DFT results

| Formula | Space group | Theory | Remark | Enthalpy of mixing ΔH_mix from the F-43m end members CsRbSnBr6 and CsRbSnCl6 [meV/atom] |
|---|---|---|---|---|
| CsRbSnBrCl5 | Imm2 | rev-vdW-DF2 | doubtful: it includes the strain energy of another functional's geometry | 3.053 |
| CsRbSnBr2Cl4 | I-4m2 | rev-vdW-DF2 | doubtful: it includes the strain energy of another functional's geometry | 4.015 |